{"compound": "OH-terminated amorphous Al2O3 (7.2 OH nm⁻²)", "system": "inhibitor layer of pinacolborane (bound by HBpin + H* → BC6H12O2* + H2), in-plane cell area 1.11 nm²", "method": "optB88-vdW//r²SCAN+rVV10", "remark": "r2SCAN+rVV10 missed its lab check on layers' densities and losses; one patch of a glass that a learned potential made; the slab has a lower form", "reaction energy per added molecule (from 0 to 0.9 per nm²) [eV]": -1.78, "reaction energy per added molecule (from 0.9 to 1.8 per nm²) [eV]": -2.01, "reaction energy per added molecule (from 1.8 to 2.7 per nm²) [eV]": -1.67, "reaction energy per added molecule (from 2.7 to 3.6 per nm²) [eV]": -0.89}